Formula  Symmetry  Case  Functional  Result
tetragonal Al5CoSc  #123  Fe at the Co position (FeCo), 1 in 4  optB88-vdW  mean density of states in a window of roughly ±0.4 eV centred on EF 0.362 states/eV per atom
rhombohedral TiZr4N5  #166  Hf at the Zr position (HfZr) (site 2 of 2), 25% Hf  vdW-DF  mean density of states in a window of roughly ±0.4 eV centred on EF 0.356 states/eV per atom
Hf4Zr2FeAs2  Amm2  -  vdW-DF-cx  mean density of states in a window of roughly ±0.4 eV centred on EF 0.810 states/eV per atom
monoclinic HfSc2Ca3As6  #12  -  PBEsol  mean density of states in a window of roughly ±0.4 eV centred on EF 0.409 states/eV per atom
Mn5Si3-type Y5Si3  -  Ta at the Y position (TaY) (15-fold site), 1 in 20  HSE06  mean density of states in a window of roughly ±0.4 eV centred on EF 0.446 states/eV per atom
trigonal W2NbTaSe8  #156  neutral Se vacancy (VSe) (site 1 of 8), 36-atom cell  r2SCAN+rVV10  mean density of states in a window of roughly ±0.4 eV centred on EF 0.292 states/eV per atom
D022 TaPd3  I4/mmm  V substituting for Pd (site 1 of 2), 1 in 27  HSE06  mean density of states in a window of roughly ±0.4 eV centred on EF 0.291 states/eV per atom; spin polarisation in the vicinity of the Fermi level 1.51 %; net μ_spin per cell 2.033 Bohr magnetons; maximum local spin moment 1.276 Bohr magnetons
monoclinic WTa3S7Se  #8  Br at the S position (BrS) (site 2 of 7), 1 in 21  HSE12s+SOC  mean density of states in a window of roughly ±0.4 eV centred on EF 0.393 states/eV per atom
orthorhombic Al3Co3CuTa2  #38  -  PBEsol  mean density of states in a window of roughly ±0.4 eV centred on EF 0.659 states/eV per atom
tetragonal Ga2InZr2  #127  Al at the Ga position (AlGa), 1 in 12  LDA  mean density of states in a window of roughly ±0.4 eV centred on EF 0.492 states/eV per atom
rhombohedral Ti2Zr4HfN7  #160  C at the N position (CN) (site 2 of 7), 4.76% C  HSE06  mean density of states in a window of roughly ±0.4 eV centred on EF 0.290 states/eV per atom
hexagonal Zn3Cu2Ca  #191  Na at the Ca position (NaCa), 1 in 6  r2SCAN  mean density of states in a window of roughly ±0.4 eV centred on EF 0.412 states/eV per atom
rhombohedral Co2La2Si  #166  -  r2SCAN+rVV10  mean density of states in a window of roughly ±0.4 eV centred on EF 0.969 states/eV per atom
rhombohedral Zr3Hf4C7  #166  neutral Zr vacancy (VZr) (site 2 of 2), 42-atom cell  r2SCAN+SOC  mean density of states in a window of roughly ±0.4 eV centred on EF 0.257 states/eV per atom
L12 Pd3V  -  Mo at the vanadium position (Mo_V), 1 in 8  LDA  mean density of states in a window of roughly ±0.4 eV centred on EF 1.021 states/eV per atom; spin polarisation in the vicinity of the Fermi level 69.67 %; net μ_spin per cell 10.34 Bohr magnetons; maximum local spin moment 1.332 Bohr magnetons
tetragonal Pt6LaSb  #123  -  MS1  mean density of states in a window of roughly ±0.4 eV centred on EF 0.453 states/eV per atom
hexagonal GaMo4GeC2  #187  -  PBEsol  mean density of states in a window of roughly ±0.4 eV centred on EF 0.566 states/eV per atom
triclinic Zr4ScN  #2  neutral H interstitial defect (H_i), 36-atom cell  r2SCAN+SOC  mean density of states in a window of roughly ±0.4 eV centred on EF 0.847 states/eV per atom
trigonal TaTi2HfN4  #156  -  r2SCAN  mean density of states in a window of roughly ±0.4 eV centred on EF 0.365 states/eV per atom
monoclinic PdTa2Se6  #12  Hf at the Ta position (HfTa), 1 in 6  rev-vdW-DF2  mean density of states in a window of roughly ±0.4 eV centred on EF 0.256 states/eV per atom
tetragonal Ru2ZrSi2  #139  -  r2SCAN  mean density of states in a window of roughly ±0.4 eV centred on EF 0.388 states/eV per atom; Voigt–Reuss–Hill shear modulus 90.79 GPa; aggregate Young's modulus Y (VRH) 236.9 GPa; elastic constant C11 319.4 GPa; elastic constant C12 156.3 GPa; elastic constant C13 135.8 GPa
hexagonal Ga5PtSc3  #189  -  PBEsol  mean density of states in a window of roughly ±0.4 eV centred on EF 0.274 states/eV per atom
orthorhombic FeRuSr4O8  #65  neutral O vacancy (VO) (next to 1 Fe), 28-atom cell  HSE06  mean density of states in a window of roughly ±0.4 eV centred on EF 0.015 states/eV per atom; net μ_spin per cell 14 Bohr magnetons; maximum local spin moment 4.101 Bohr magnetons
La8As5P  I-4  -  PBEsol  mean density of states in a window of roughly ±0.4 eV centred on EF 0.824 states/eV per atom
orthorhombic Ni3Rh3Nb2  #47  -  PBEsol  mean density of states in a window of roughly ±0.4 eV centred on EF 0.624 states/eV per atom
D019 InNi3  -  Pd at the Ni position (PdNi), 1 in 18  r2SCAN  mean density of states in a window of roughly ±0.4 eV centred on EF 0.830 states/eV per atom; spin polarisation in the vicinity of the Fermi level -42.74 %; maximum local spin moment 0.365 Bohr magnetons
cubic Ti3TaC4  #221  neutral C self-interstitial (C_i), 32-atom cell  r2SCAN  mean density of states in a window of roughly ±0.4 eV centred on EF 0.245 states/eV per atom
rhombohedral Bi4Pd5Mg4  #160  In at the Mg position (InMg) (13-fold site), 25% In  r2SCAN+SOC  mean density of states in a window of roughly ±0.4 eV centred on EF 0.325 states/eV per atom
triclinic Mo13W2  #2  neutral Mo vacancy (VMo) (site 6 of 7), 30-atom cell  HSE06  mean density of states in a window of roughly ±0.4 eV centred on EF 0.480 states/eV per atom
SrRhNiGa2  I-4m2  neutral C interstitial, 25-atom cell  PBEsol  mean density of states in a window of roughly ±0.4 eV centred on EF 0.466 states/eV per atom
tetragonal Zn2BaSb2  #139  S at the Sb position (SSb), 1 in 10  HSE06  mean density of states in a window of roughly ±0.4 eV centred on EF 0.144 states/eV per atom
Pt13Ag3  Amm2  -  OFR2  mean density of states in a window of roughly ±0.4 eV centred on EF 1.226 states/eV per atom